Computed values

We ran r2SCAN meta-GGA on vacancy-assisted diffusion of substitutional Mn on Au sites in fcc gold (path: the lowest for long-range travel) (remark: a rival form or path lies close; the same calculation in PBEsol missed its lab check) and found that its migration volume (positive if pressure raises the barrier) is 3.3 Å³, its slope of the migration barrier with tensile biaxial strain in the (111) plane (minimum over orientations) is -19 meV/%, its slope of the migration barrier with tensile biaxial strain in the (111) plane (maximum over orientations) is -16 meV/%, its slope of the migration barrier with tensile strain under uniaxial stress along [100] (minimum over orientations) is -48 meV/% and its slope of the migration barrier with tensile strain under uniaxial stress along [100] (maximum over orientations) is 21 meV/%.